DFT results

rhombohedral sodium cadmium arsenide NaCd₄As₃ [#166] by r2SCAN -> sunlight absorbed by an opaque piece 61 %, daylight through a 10 nm film 40 %, width of hyperbolic range 0.00 eV, mean interband ε2 from 800 to 2500 nm 3.7